First-principles data

carbon substituted for silicon near the interface of Al₂O₃ with the (0001) face of 4H-SiC (Si-face (0001) 4H-SiC/Al₂O₃ interface 1, 1.0 Å into the 4H-SiC, 3C+1O coordination) was studied in DFT-HSE06 (remark: one site in one model), where its total spin magnetization in charge state -2 equals 0.00 μ_B, its nearest-neighbor distance of the C atom, to C, charge state -2 equals 1.652 angstrom and its IAO charge of the C atom, charge state -2 equals -0.23 e.

Within DFT-HSE06, a Si vacancy with added 3 H near the interface of HfO2/SiO2 on Si(001) (depth 3.0 Å in the Si, upper (001) face against SiO₂, interface 1) (remark: one site in one model) is found to have a total spin magnetization in charge state 0 of 1 μ_B and a largest Hirshfeld atomic magnetic moment, on Si, in charge state 0 of 0.51 μ_B.

Within DFT-HSE06, a Si dangling bond (backed by three Si, a centre of the Pb family) with added O near the interface of Si(001)/Si₄O₅N₂ system (0.9 Å from interface 1 on the Si side) (remark: one site in one model; the passivant also bonds to other atoms; its rebonding leaves an atom further out short of a bond) is found to have a total spin magnetization in charge state 0 of 1 μ_B, a shortest bond length of the O atom, to Si, charge state 0 of 1.618 angstrom, an IAO charge of the O atom, charge state 0 of -0.93 e and a largest Hirshfeld atomic magnetic moment, on Si, in charge state 0 of 0.52 μ_B.

Within DFT-HSE06, interstitial H at the interface between SiO₂ and Si₀.₇₅Ge₀.₂₅(110) strained to the Si lattice (amorphous SiO₂ layer, 1.3 Å away from interface 1, bonded to 1 oxygen when the charge is +1 and to 1 silicon when it is -1) (remark: one site in one model) is found to have a total spin magnetization in charge state +1 of 0.00 μ_B, a shortest bond length of the H atom, to O, charge state +1 of 0.988 angstrom and an IAO charge of the H atom, charge state +1 of 0.42 e.

Within DFT-HSE06, an O vacancy with added 2 H near the interface of SiO2 on Si(001) (model 3) (at a depth of 5.6 Å in amorphous SiO₂ from interface 1) (remark: one site in one model) is found to have a total spin magnetization in charge state 0 of 0.00 μ_B.

Within DFT-HSE06, an As vacancy near the interface of Al₂O₃ on As-terminated In₀.₅Ga₀.₅As(001) (3.8 Å into the In₀.₅Ga₀.₅As from interface 1, the upper As-terminated (001) face of In₀.₅Ga₀.₅As against Al₂O₃, site bonded to 2 Ga + 2 In) (remark: one site in one model) is found to have a total spin magnetization in charge state -2 of 1 μ_B, a minimum Ga-In distance across the vacancy (q = -2) of 2.68 angstrom and a largest Hirshfeld atomic magnetic moment, on Ga, in charge state -2 of 0.23 μ_B.

Within HSE06-D3(BJ) on r²SCAN+rVV10 geometries, one H atom on free-standing monolayer h-BN with a four-atom hole (one N and its three neighbours) whose 6 rim atoms each carry one H (TS geometry for crossing the membrane) (remark: changing places with one of the sheet's atoms may be far easier) is found to have a net spin magnetic moment μ_s of 1 μ_B and a theoretical Γ-point band gap (74-atom sheet supercell) of 3.15 eV.

Within DFT-HSE06, O interstitial near the amorphous HfO₂/amorphous Al₂O₃ interface (1.9 Å deep in a-Al₂O₃ from interface 1, coordination 1 Al + 2 Hf (q = +2), 2 Al + 1 Hf (q = -2)) (remark: one site in one model) is found to have a total spin magnetization in charge state 0 of 0.00 μ_B, a nearest-neighbor distance of the O atom, to O, charge state 0 of 1.418 angstrom and an IAO charge of the O atom, charge state 0 of -0.42 e.